Simulation summary

Crystal & Space group & System & Method & Remark & Result \\
\hline
(110)-oriented Ti4RuFe3 surface & P4/mmm & 10.4 Å thick & mBEEF & - & density of states within about 0.2 eV of the Fermi level 0.669 states/eV per atom \\
ordered Ti2Ga0.5Al0.5N & P-6m2 & neutral oxygen in an interstitial position (O_i), 32-atom host supercell, chemical potentials taken from the elemental phases & TM & doubtful: it includes the strain energy of another functional's geometry & defect formation energy -3.1 eV \\